Simulation summary

At the PET-OMat-S (machine-learned potential) level, MgHg5Se4Te2 in P3m1 shows a single-crystal elastic constant C44 of 10.80 GPa, a Poisson's ratio (Voigt–Reuss–Hill average) of 0.348, a vL (polycrystal) of 2.844 km s⁻¹, an aggregate shear-wave velocity VS of 1.373 km s⁻¹ and a Debye characteristic temperature from elastic data of 144.4 K.
At the GGA-PBEsol level, wurtzite BAs in P6₃mc shows a total energy per atom referenced to the zinc-blende (B3) structure of 8.11 meV per atom.